DFT results

compound, system, theory, harmonic wavenumber (intensity-weighted mean) [cm-1]
2×1-reconstructed (100) face of silicon with one hydrogen atom chemisorbed on every dimer atom, "band of the bend of SiH bonded to three Si (2 modes per cell) at the reacting site before the step Si-H* + AlMe3 → Si-AlMe2* + CH4, 1.2 nm² cell", GGA-PBEsol, 582